{"compound": "PtNi₇Si₈(1̄11)", "space_group": "P1̄", "system": "outermost layer 2 Si, subsurface NiPt", "method": "r²SCAN", "surface formation energy [J/m2]": 1.69}